[PBEsol] Cl₆LiNa₂Rh (R3): isotropic shear modulus μ (Hill approximation) = 8.74 GPa, Hill Young's modulus EH = 22.14 GPa, elastic modulus C11 = 36.55 GPa, elastic modulus C12 = 12.76 GPa, elastic modulus C13 = 7.23 GPa
[PET-MAD-S 1.6 (machine-learned potential)] NbTaV₃ (Cm): isotropic shear modulus μ (Hill approximation) = 29.44 GPa, Hill Young's modulus EH = 82.85 GPa, Γ-point frequency of the computational cell's topmost phonon branch = 230.6 1/cm, enthalpy of mixing ΔH_mix from the I4/m end members TaNb₄ and TaV₄ = 26.97 meV/atom, Poisson's ratio from the Hill-averaged bulk and shear moduli = 0.407, polycrystalline longitudinal sound velocity = 4.536 km/s